Simulation summary

PET-OMat-S (machine-learned potential) run on SnSi4C (Imm2) finished: VRH shear modulus G = 49.13 GPa, modulus of elasticity (Hill average) = 125.0 GPa, polycrystalline Poisson's ratio ν (Hill average) = 0.273, H_V (empirical estimate) = 7.419 GPa, polycrystalline P-wave velocity = 6.626 km/s, S-wave velocity of the polycrystalline material = 3.705 km/s
GGA-PBEsol run on Bi2 F8 K1 Rb1 (C2/m) finished: VRH shear modulus G = 22.34 GPa, modulus of elasticity (Hill average) = 57.89 GPa, polycrystalline Poisson's ratio ν (Hill average) = 0.295, polycrystalline P-wave velocity = 3.756 km/s, S-wave velocity of the polycrystalline material = 2.024 km/s
GGA-PBEsol run on K2In2Si3GeO12 (P1) finished: VRH shear modulus G = 52.86 GPa, modulus of elasticity (Hill average) = 135.3 GPa, highest zone-center phonon frequency of the computed cell = 993.1 cm⁻¹, ΔE_mix vs. C2/c KInGe2O6 and C2/c KInSi2O6 = 2.651 meV atom⁻¹, polycrystalline Poisson's ratio ν (Hill average) = 0.280, polycrystalline P-wave velocity = 6.324 km/s
PET-OMAD-S (machine-learned potential) run on La6 Mo1 S12 (R-3) finished: VRH shear modulus G = 12.34 GPa, modulus of elasticity (Hill average) = 33.43 GPa, second-order elastic constant C11 = 70.09 GPa, second-order elastic constant C12 = 40.29 GPa, second-order elastic constant C13 = 26.63 GPa, second-order elastic constant C33 = 39.85 GPa
MACE-MPA-0 (machine-learned potential) run on Ni1 Ru5 (P-6m2) finished: VRH shear modulus G = 173.0 GPa, modulus of elasticity (Hill average) = 436.2 GPa, second-order elastic constant C11 = 588.0 GPa, second-order elastic constant C12 = 187.8 GPa, second-order elastic constant C13 = 169.1 GPa, second-order elastic constant C33 = 514.2 GPa
PET-OMat-S (machine-learned potential) run on Cu1 Ir1 Mg4 (I422) finished: VRH shear modulus G = 31.07 GPa, modulus of elasticity (Hill average) = 80.55 GPa, second-order elastic constant C11 = 94.42 GPa, second-order elastic constant C12 = 70.64 GPa, second-order elastic constant C13 = 32.34 GPa, second-order elastic constant C33 = 133.2 GPa
PET-MAD-S 1.6 (machine-learned potential) run on ScNb5 (Cmmm) finished: VRH shear modulus G = 22.68 GPa, modulus of elasticity (Hill average) = 63.92 GPa, polycrystalline Poisson's ratio ν (Hill average) = 0.409, polycrystalline P-wave velocity = 4.433 km/s, S-wave velocity of the polycrystalline material = 1.736 km/s, θ_D^el = 220.6 K
MACE-MPA-0 (machine-learned potential) run on Bi1 Li2 O6 Ta1 (R3) finished: VRH shear modulus G = 71.96 GPa, modulus of elasticity (Hill average) = 175.4 GPa, second-order elastic constant C11 = 183.6 GPa, second-order elastic constant C12 = 45.04 GPa, second-order elastic constant C13 = 67.86 GPa, second-order elastic constant C33 = 212.8 GPa
PET-OMAD-S (machine-learned potential) run on B1 Lu1 S3 (C2/m) finished: VRH shear modulus G = 43.54 GPa, modulus of elasticity (Hill average) = 107.4 GPa, polycrystalline Poisson's ratio ν (Hill average) = 0.233, polycrystalline P-wave velocity = 4.760 km/s, S-wave velocity of the polycrystalline material = 2.808 km/s, θ_D^el = 360.6 K
MACE-MPA-0 (machine-learned potential) run on Al1 Ga1 Lu4 Pt4 (C2/m) finished: VRH shear modulus G = 38.66 GPa, modulus of elasticity (Hill average) = 104.7 GPa, highest zone-center phonon frequency of the computed cell = 347.4 cm⁻¹, ΔE_mix vs. Immm Lu2Pt2Al and Immm Lu2Pt2Ga = -3.374 meV atom⁻¹, polycrystalline Poisson's ratio ν (Hill average) = 0.354, polycrystalline P-wave velocity = 3.611 km/s
MACE-MPA-0 (machine-learned potential) run on Ag1 Al2 Cu1 (P63mc) finished: VRH shear modulus G = 16.10 GPa, modulus of elasticity (Hill average) = 45.61 GPa, second-order elastic constant C11 = 120.6 GPa, second-order elastic constant C12 = 104.5 GPa, second-order elastic constant C13 = 54.32 GPa, second-order elastic constant C33 = 153.4 GPa
MACE-MPA-0 (machine-learned potential) run on Fe1 Nb1 O4 (Cmmm) (remark: not the ground state) finished: VRH shear modulus G = 85.90 GPa, modulus of elasticity (Hill average) = 225.0 GPa, polycrystalline Poisson's ratio ν (Hill average) = 0.310, polycrystalline P-wave velocity = 7.816 km/s, S-wave velocity of the polycrystalline material = 4.104 km/s, θ_D^el = 604.6 K